Within r2SCAN with spin–orbit coupling, RbKCdH<sub>4</sub> (space group Cmcm) is found to have a magnitude of the valence-band spin splitting of 0.00 meV, a valence-band spin-splitting strength α<sub>v</sub> of 0.00 eV Å, a magnitude of the conduction-band spin splitting of 0.00 meV and a k-linear conduction-band spin-splitting coefficient of 0.00 eV Å.
Ru<sub>2</sub>TeSe<sub>3</sub> (space group Pm) was studied in r2SCAN+rVV10, where its zz component of the Te electric-field-gradient tensor in its principal axis system equals -16.0 ×10²¹ V/m² and its Te-site field-gradient asymmetry parameter equals 0.02.
Within r2SCAN shifted to the HSE06 gap, Sr3Sc2MoO9 (space group C2/m) is found to have a refractive index (589 nm, 27° from c) of 2.25, a b-axis refractive index at 589 nm of 2.26 and a principal refractive index at 589 nm (46° from a) of 2.26.
Within r2SCAN+U+rVV10, KPbTiCl6 (space group Cc) is found to have an energy above hull (E<sub>hull</sub>) of 14 meV atom⁻¹, a D<sub>calc</sub> of 3.63 g/cm^3 and a DFT+SOC formation energy of -1.776 eV/atom.
NiH<sub>2</sub>I<sub>2</sub> (space group C2/m) was studied in r2SCAN+U+rVV10, where its energy above hull (E<sub>hull</sub>) equals 16 meV atom⁻¹, its D<sub>calc</sub> equals 4.33 g/cm^3 and its DFT+SOC formation energy equals -0.144 eV/atom.
WPt<sub>6</sub>Ga (space group P4/mmm) was studied in r²SCAN, where its ΔH<sub>f</sub> equals -0.33 eV/atom.
Y3RuN (space group Cmcm) was studied in r²SCAN, where its local magnetic moment on Ru equals 0.04 Bohr magnetons.
Na<sub>3</sub>PtSc<sub>3</sub>O<sub>8</sub> (space group R-3m) was studied in r²SCAN, where its cohesive energy including spin-orbit coupling equals 5.52 eV/atom.